r2SCAN run on Sn₂Nb (space group I4/mmm), (100) facet, thickness t = 3.6 Å finished: workfunction = 4.35 eV
r2SCAN run on HfV2Ga4 (space group I4/mmm), (101) surface, 16.0 Å film finished: workfunction = 4.68 eV